DFT results

Compound  Symmetry  Theory  Net moment [μB per atom]
CuPS$_{3}$  P4$_{2}$/mnm  r²SCAN+rVV10  0.00
Hf$_{24}$Os$_{30}$Ga$_{11}$  I4/m  r²SCAN  0.00
La$_{4}$Mg$_{6}$IrSn$_{6}$  Im-3m  r²SCAN  0.00
ordered GeSe$_{0.2}$S$_{0.8}$  C2/m  HSEsol  0.00